unsaturated Si bond on an Si atom bonded to one Ge, one O and one Si near the interface of HfO2/SiO2 on Si0.75Ge0.25(001) with the in-plane lattice constant of Si, 0.6 Å into the Si0.75Ge0.25 from interface 1, the upper (001) face of Si0.75Ge0.25 against SiO2, total charge 0, reaction: among the atoms of Si-Cl + H2O, a step that breaks Si-Cl and O-H and forms Si-O, Hf-Cl and O-H; r2SCAN+rVV10 (remark: one path at one site in one model; a more direct path may be much lower; not checked against measurements); forward barrier 1.96 eV; reverse barrier 3.96 eV
near-interface Ga dangling bond with three N back-bonds at SiO2 on both polar faces of GaN, 0.7 Å into the GaN from interface 1, the Ga face, (0001), of GaN against SiO2, total charge 0, reaction: among the atoms of Ga• + HCl, a step that breaks O-H and forms Ga-Cl; HSE06 (remark: one path at one site in one model; a more direct path may be much lower; an end point may not be fully relaxed; not checked against measurements); forward barrier 1.01 eV
N dangling bond with three Ga back bonds close to the interface of Al2SiO5 on (0001) GaN, 1.1 Å into the GaN from interface 2, the N face, (000-1), of GaN against Al2SiO5, total charge 0, reaction: among the atoms of N• + H2, a step that breaks N-H and forms N-H; HSE06 (remark: one path at one site in one model; a more direct path may be much lower; the dangling bond's spin starts on another atom; not checked against measurements); forward barrier 0.70 eV; reverse barrier 0.70 eV
an O vacancy near the interface of amorphous Al2O3 on amorphous In3GaZn2O8, 0.6 Å into the amorphous In3GaZn2O8 from interface 2, total charge 0, reaction: the O vacancy + H2 → 2 H on its cations; HSE06 (remark: one path at one site in one model; an end point may not be fully relaxed; not checked against measurements); forward barrier 0.61 eV